Calculated properties

Formula	Space group	Case	Theory	Remark	Result
fivefold-coordinated site on ScF3(100)	-	reaction ScBr2* + F* + HBr(g) → ScBr3* + HF(g) at a top Sc atom (originally bonded to 5 F), 1.62 nm² cell	rev-vdW-DF2//r²SCAN+rVV10	not checked against measurements; a state may be metastable	ΔE_uptake of the ligand 0.72 eV
clean α-Al2O3(0001)	-	C atom (bonded to 3 C and Pt) of intact adsorbed Pt(MeCp)Me3, coverage 0.73 per nm²	PBEsol ΔSCF on r²SCAN+rVV10 geometries	its lab check passed, but had no case like this	C 1s core ionization energy (relative to the vacuum level of the surface with no adsorbate, calibrated using one experimental peak) 290.70 eV
Ge	-	silicon–hydrogen defect pair (Si_{Ge}–H_{i}), at the measured lattice, charge -1, C3v symmetry, local vibrational mode: the 3rd highest of 3, 2-fold degenerate	r2SCAN meta-GGA	the cell may be too small	fraction of the mode's kinetic energy localized on the defect's Si atom 0.80; mode KE fraction on one Ge at 2.38 Å from defect Si (max. of 3 values) 0.06; squared amplitude of the normalized mass-weighted eigenvector on a Ge atom 2.38 Å from the defect Si, 2nd largest of 3 such values 0.06; 3rd largest fractional contribution to the mode kinetic energy among the 3 Ge neighbors 2.38 Å away from the Si of the defect 0.06
an O vacancy near the interface of HfO2 on Si(001)	-	5.3 Å into the amorphous HfO2 from interface 1, the upper (001) face of Si against HfO2, at a site bonded to 3 Hf	HSE06 hybrid DFT	one site in one model; one charge is only metastable; the defect moves or rebonds away from this site; not converged with the cell's size; a lower structure may be missing; this method missed its lab check	Et − Ev (+2/+1), Si 2.45 eV; distance of the (+2/+1) trap level below EC of Si -1.32 eV; trap energy ET − EV for the +2/+1 transition, with respect to the a-HfO2 valence band 4.80 eV; conduction band minimum of amorphous HfO2 minus the (+2/+1) charge transition level 0.75 eV
gas-phase dissociation Ta(NtBu)(NEtMe)3 → Ta(NEtMe)3 + NtBu	-	-	PBE0-D3(BJ)//ωB97X-D3(BJ)	not checked against measurements	bond cleavage energy at 0 K 6.19 eV
α-quartz SiO2	-	boron on the silicon site	HSE06 hybrid DFT	a lower state may be missing; the host's gap may be too narrow; not checked against measurements	(0/-1) thermodynamic transition level above the valence band edge 1.81 eV; (0/-1) thermodynamic transition level below the conduction band edge 6.01 eV
Si	Fd-3m, No. 227	ordered alloy with C substituting for 1 of 8 Si atoms, neutral Si7C cell of symmetry P-43m, in tension along [111], other stresses relaxed	r2SCAN meta-GGA	-	elastic strain energy per atom under a tensile strain of 12.5% 155.5 meV atom⁻¹; elastic strain energy per atom under a tensile strain of 13.1% 167.8 meV atom⁻¹; elastic strain energy per atom under a tensile strain of 13.8% 179.7 meV atom⁻¹; elastic strain energy per atom under a tensile strain of 15% 202.2 meV atom⁻¹
gas-phase reaction TiCl3(OSiH3) → TiCl2(OSiH3) + Cl	-	-	a collision-limit estimate on r²SCAN-D4//PBE0-D3(BJ)	not checked against measurements	log10 of the upper limit to the high-pressure-limit rate constant (s⁻¹) at 200 °C -27.8; log10 of the upper limit to the high-pressure-limit rate constant (s⁻¹) at 300 °C -19.8; log10 of the upper limit to the high-pressure-limit rate constant (s⁻¹) at 400 °C -14.2
tantalum and nitrogen co-doped monoclinic ZrO2 (P21/c) with cation-site and anion-site dopant fractions of 6.25% and 3.12% respectively	-	stress-free, one quasi-random Zr30Ta2O62N2 cell	HSE06 hybrid DFT	not checked against measurements	average ion-clamped dielectric constant ε∞ 4.66
surface step MoO2F2* + H* → MoO2F* + HF* on the (110) face of molybdenum	-	-	optB88-vdW//rev-vdW-DF2	the same calculation in rev-vdW-DF2 missed its lab check; only an estimate, as no saddle converged	activation energy Ea (reference: reactants adsorbed separately) 1.98 eV
B3 (zinc blende) Al0.75Sc0.25N substitutionally doped with 4.17 cation% Be and 4.17 anion% O	-	stress-free, one quasi-random Al34Sc12Be2N46O2 cell	DFT-LDA	not checked against measurements	relative energy with respect to the wurtzite phase 96.5 meV per formula unit
polar orthorhombic (Pca21) HfO2 with Ca on 6.25% of the cation sites and compensating vacancies on 3.12% of the O sites	-	(001) film at +2% biaxial strain, one quasi-random Hf30Ca2O62 cell	DFT-LDA	not checked against measurements	tr(ε^S)/3 (static, relative) 22.7; film k value (static, out-of-plane, fixed strain) 23.1; average ion-clamped dielectric constant ε∞ 5.01; ε11^S (static, a = long axis) 20.4; static dielectric constant along b at fixed strain 24.7; static dielectric constant parallel to the polarization axis c at constant strain 23.1
gaseous TiCl2(NH2)2⁺	-	doublet, cation of: diamidodichlorotitanium	ωB97X-D3(BJ)	-	Hirshfeld charge of the titanium atom 0.60 e; Hirshfeld partial charge on each chlorine atom -0.04 e; lowest Hirshfeld group charge among the amido ligands 0.14 e; max q_Hirshfeld(NH2 ligand) 0.33 e; Hirshfeld spin on Ti -0.13; per-atom Cl Hirshfeld spin population 0.01
monoclinic HfO2	-	tungsten on the hafnium site, net spin 2 μB at charge -2 and 1 μB at charge -3, in a metastable form at charge -2	HSE06 hybrid DFT	one charge is never the lowest (negative U); the same atoms are lower as another defect; such values missed their lab check	relaxation energy in charge state -2, from the equilibrium geometry of charge state -3 1.29 eV
TaP	I41md, No. 109	free-standing [110] NW (diameter 0.65 nm), 10 atoms per repeat, as Ta5P5, 300 K, current along the wire	r2SCAN meta-GGA	not checked against measurements; partly reconstructed from the ideal cut	Sharvin conductance 3.38 G₀; area-specific ballistic conductance G_bal/A 0.781 ×10¹⁵ S/m²; bulk-normalized ballistic conductance per area 14.5; (σ/τ)/(σ/τ)_bulk at equal constant τ 14.2
dissociation of TiF4(AsH3) into TiF3(AsH3) and F in the gas phase	-	-	ωB97M-V//ωB97X-D3(BJ)	not checked against measurements	bond cleavage energy at 0 K 5.39 eV